First-principles data

WC gives BiAlBa2O6 in Fm-3m, No. 225 a volume per atom of 13.6 Å^3/atom.